DFT results

Formula, Case, Method, Remark, Change in n-type Schottky barrier height (doped − undoped) [eV]
As in place of Si at the interface of Mo(110) on 4H-SiC(0001), 1.22×10¹⁴ per cm², r2SCAN, a lone dopant may differ; an idealized interface; this method failed its lab check on Si and Ge, -0.05
interstitial F at the Ti3SiC2(0001)/4H-SiC(0001) interface, at a coverage of 3.05 × 10¹⁴ atoms cm⁻², r2SCAN, a lone dopant may differ; an idealized interface; this method failed its lab check on Si and Ge, -0.42
"Al in place of Si at the interface of CoSi2(001) on Si(001), with half a plane of Co", 1.69×10¹⁴ per cm², HSE06, an idealized interface; the same calculation in r2SCAN failed its lab check, 0.03
B substituting for Si at the ZrSi2(010)/Si(001) interface, at a coverage of 1.69 × 10¹⁴ atoms cm⁻², HSE06, a lone dopant may differ; an idealized interface; the same calculation in r2SCAN failed its lab check, 0.35
C substituting for Si at the NiSi(212)/Si(001) interface, at a coverage of 1.69 × 10¹⁴ atoms cm⁻², r2SCAN, another sort of site lies lower; an idealized interface; this method failed its lab check, -0.01
interstitial F at the CoSi2(001)/Si0.5Ge0.5(001) interface, at a coverage of 1.62 × 10¹⁴ atoms cm⁻², HSE06, another sort of site lies lower; a lone dopant may differ; an idealized interface; the same calculation in r2SCAN failed its lab check, -0.13
substitutional Al on the In site at the TiN(001)/InP(001) interface, at a coverage of 1.43 × 10¹⁴ atoms cm⁻², HSE06, the Fermi level reaches a band edge; a coarse k-mesh; an idealized interface; the same calculation in r2SCAN failed its lab check on Si and Ge, 0.02
Te substituting for Si at the Ti5Si3(10-11)/Si(001) interface, at a coverage of 1.69 × 10¹⁴ atoms cm⁻², HSE06, a lone dopant may differ; an idealized interface; the same calculation in r2SCAN failed its lab check, 0.07
substitutional Mg on the Ga site at the NiAl(001)/GaAs(001) interface, at a coverage of 1.56 × 10¹⁴ atoms cm⁻², r2SCAN, a lone dopant may differ; an idealized interface; this method failed its lab check on Si and Ge, 0.09
substitutional Sb on the Si site at the C49-TiSi2(021)/Si(110) interface, at a coverage of 0.6 × 10¹⁴ atoms cm⁻², r2SCAN, an idealized interface; this method failed its lab check, -0.06
C substituting for Si at the TiSi(010)/Si(110) interface, at a coverage of 1.59 × 10¹⁴ atoms cm⁻², r2SCAN, another sort of site lies lower; an idealized interface; this method failed its lab check, 0.04
fluorine in an interstitial site at the 4H-SiC(0001)/TiC(111) interface, at a coverage of 3.05 × 10¹⁴ atoms cm⁻², r2SCAN, a lone dopant may differ; an idealized interface; this method failed its lab check on Si and Ge, -0.33
In substituting for Si at the Er3Si5(0001)/Si(111) interface, at a coverage of 1.3 × 10¹⁴ atoms cm⁻², HSE06, a coarse k-mesh; an idealized interface; the same calculation in r2SCAN failed its lab check, 0.23
Ge in place of Si at the interface of C49-TiSi2(021) on Si(110), 1.19×10¹⁴ per cm², r2SCAN, an idealized interface; this method failed its lab check, -0.01
"CoSi2(110)/Si(110), H interstitial at the interface", at a coverage of 0.8 × 10¹⁴ atoms cm⁻², r2SCAN, an idealized interface; this method failed its lab check, 0.04
Al substituting for Si at the TiSi(111)/Si(001) interface, at a coverage of 1.12 × 10¹⁴ atoms cm⁻², HSE06, an idealized interface; the same calculation in r2SCAN failed its lab check, 0.04
B in place of Ge at the interface of NiGe(010) on Ge(001), 1.55×10¹⁴ per cm², r2SCAN, the Fermi level reaches a band edge; an idealized interface; this method failed its lab check, 0.04
B in place of Si at the interface of C54-TiSi2(111) on Si(001), 0.56×10¹⁴ per cm², r2SCAN, another sort of site lies lower; an idealized interface; this method failed its lab check, 0.05
Ga in place of Si at the interface of Er3Si5(0001) on Si(111), 1.3×10¹⁴ per cm², r2SCAN, a nearly equal site gives another shift; an idealized interface; this method failed its lab check, 0.21
Si_Ga substitutional defect at the interface between Pd(001) and GaAs(001), at a coverage of 1.56 × 10¹⁴ atoms cm⁻², r2SCAN, a lone dopant may differ; an idealized interface; this method failed its lab check on Si and Ge, -0.09
W in place of Ni at the interface of NiSi(100) on Si(111), 1.3×10¹⁴ per cm², HSE06, an idealized interface; the same calculation in r2SCAN failed its lab check, -0.02
B substituting for Si at the ZrSi(001)/Si(111) interface, at a coverage of 1.95 × 10¹⁴ atoms cm⁻², HSE06, a nearly equal site gives another shift; a lone dopant may differ; an idealized interface; the same calculation in r2SCAN failed its lab check, 0.58
Te_N at the TiN(111)/GaN(10-10) interface, at a coverage of 0.76 × 10¹⁴ atoms cm⁻², r2SCAN, includes band bending; an idealized interface; this method failed its lab check on Si and Ge, -0.30
Si-site Te at the interface of TiSi2(010) (C54 structure) with silicon (001), at a coverage of 1.35 × 10¹⁴ atoms cm⁻², r2SCAN, a nearly equal site gives another shift; an idealized interface; this method failed its lab check, -0.02